According to r2SCAN + a Boltzmann size-effect model, the lutetium germanide LuGe2 (Cmcm) (single-crystalline, (100) top surface, in-plane current with I ⟂ [001], specularity parameter p = 0 at all surfaces) (remark: not checked against measurements; its bulk resistivity comes from a calculation that missed its lab check) has a ρ_film (5 nm, 295 K) of 69.6 μΩ-cm, a ρ_film (10 nm, 295 K) of 57.6 μΩ-cm and a ρ_film (20 nm, 295 K) of 51.5 μΩ-cm. At the harmonic transition-state theory on RPBE//rev-vdW-DF2 level, the dissociation of NH2NH* into NH2N* and H* on N-terminated ε-TaN(10-11) shows a 200 °C forward rate constant, log10(k/s⁻¹) of 6.1, a 300 °C forward rate constant, log10(k/s⁻¹) of 7.3, a 400 °C forward rate constant, log10(k/s⁻¹) of 8.2 and a log₁₀(k_−1/s⁻¹), reverse step, per site with θ = 1 for each reacting adsorbate, T = 300 °C of -1.5. According to r²SCAN, a Ga atom (bonded to 4 O; 2.60 Å from the defect) at interstitial H (charge -1; as H on metal; nearest metals Ga at 1.5 Å, Ga at 2.5 Å, Ga at 2.6 Å, Zn at 3.2 Å and Ga at 3.4 Å) in a-InGaZnO4 at a low density of 5.53 g/cm³ (remark: not checked against measurements; a learned potential made the glass; usually not the lowest form at this charge; includes a lasting rearrangement of the glass; without the cell's charged background, about 0.2 eV higher per unit of positive charge; with the core hole its sign may differ) has an initial-state ΔBE(Ga 1s) vs. the Ga mean in the defect-free film of -0.20 eV and a Ga 1s binding energy shift in the initial-state approximation, relative to the same atom without the defect of 0.15 eV. At the B2GP-PLYP-D3(BJ)//ωB97X-D3(BJ) level, the gas-phase dissociative electron attachment e⁻ + CH2SiMe3 → CH3Si(CH)(CH3)2⁻ + H (parent molecule: trimethylsilylmethyl radical) (remark: not checked against measurements) shows a thermochemical reaction threshold ΔE(0 K) of 3.50 eV.